First-principles data

Compound, Symmetry, Case, Theory, Remark, Result
IGZO (InGaZnO4), "P2/m, monoclinic", "H in an interstitial position (H_i), Ga and Zn ordered in rows, charge +1, atom: Ga with 4 O at 1.85 to 1.88 Å, 3.6 Å from the defect", DFT-r2SCAN, -, Bader charge of Ga (ground state) 1.90 e; change in the Bader charge of Ga (from the perfect crystal) -0.03 e
α-cristobalite SiO2(101) with 4.9 single silanols per nm², -, "ordered monolayer of the silanetriol C6H3F5O3Si (O-H* + R-Si(OH)3 → O-Si(OH)2R* + H2O, R = pentafluorophenyl), 2.45 molecules per nm², 1 per cell", rev-vdW-DF2, not checked against measurements; the silanes aren't cross-linked, "reaction energy per molecule (from the uncoated surface and the gas, negative if favourable) -1.04 eV; reaction energy per area (from the uncoated surface and the gas, negative if favourable) -2.5 eV/nm²"